First-principles data

* nickel rhodium fluoride (NiRhF4) [#2]: r²SCAN+U elastic constant (C24) -4.4 GPa, elastic constant (C25) -13.0 GPa, elastic constant (C26) 14.1 GPa, elastic constant (C34) 8.9 GPa, elastic constant (C35) -5.0 GPa, elastic constant (C36) -2.2 GPa
* Ca3Ir2C [C2/c]: r²SCAN elastic constant (C44) 28.2 GPa, elastic constant (C55) 44.6 GPa, elastic constant (C66) 9.0 GPa, elastic constant (C15) -47.8 GPa, elastic constant (C25) -8.6 GPa, elastic constant (C35) -6.7 GPa
* Sr2RhZn3 intermetallic [#25]: r²SCAN elastic constant (C11) 58.3 GPa, elastic constant (C12) 30.5 GPa, elastic constant (C13) 26.4 GPa, elastic constant (C22) 86.5 GPa, elastic constant (C23) 46.4 GPa, elastic constant (C33) 88.3 GPa
* praseodymium manganese boride (PrMnB4) [#55]: r²SCAN elastic constant (C11) 440 GPa, elastic constant (C12) 37.9 GPa, elastic constant (C13) 72.2 GPa, elastic constant (C22) 426 GPa, elastic constant (C23) 69.9 GPa, elastic constant (C33) 275 GPa
* ordered ZnGa0.5Al2.5 [#63]: r²SCAN elastic constant (C11) 139 GPa, elastic constant (C12) 47.5 GPa, elastic constant (C13) 42.2 GPa, elastic constant (C22) 133 GPa, elastic constant (C23) 61.3 GPa, elastic constant (C33) 125 GPa
* nickel iridium antimonide (Ni3IrSb8) [#10]: r²SCAN elastic constant (C11) 139 GPa, elastic constant (C12) 100 GPa, elastic constant (C13) 61.8 GPa, elastic constant (C22) 148 GPa, elastic constant (C23) 45.9 GPa, elastic constant (C33) 221 GPa
* strontium rhodium niobium oxide (Sr2RhNbO6) [#225]: r²SCAN elastic constant (C11) 366 GPa, elastic constant (C12) 96.4 GPa, elastic constant (C44) 72.5 GPa
* scandium telluride (Sc5Te) [#8]: r²SCAN elastic constant (C46) -7.7 GPa